Formula  System  Theory  Remark  O 1s CLS vs. the average BE 3–5.5 Å from the metal in defect-free m-ZrO2(010) [eV]  Initial-state contribution to the O 1s core-level shift relative to the average line 3 to 5.5 Å from the metal in defect-free monoclinic ZrO2(010) [eV]  Final-state part of the O 1s CLS vs. the mean line in pristine m-ZrO2(010) at 3–5.5 Å from the metal [eV]
(010)-oriented monoclinic ZrO2 between two (001)-oriented TiN electrodes with O added at an areal density of 5.5 nm⁻²  O atom (bonded to 3 Zr at 2.02 to 2.12 Å; 3.5 Å from the defect's centre; 4.2 Å into the monoclinic ZrO2(010) from the electrode's outer plane) at interstitial F (2.1 Å into the monoclinic ZrO2(010) from the electrode's outer plane) in a stack  PBEsol ΔSCF on r²SCAN geometries  atoms' shifts narrowly missed their lab check; one small model of the interface; includes a wider rearrangement of the stack; the shift's zero is unsure by a few tenths of an eV  -0.17  -0.19  0.02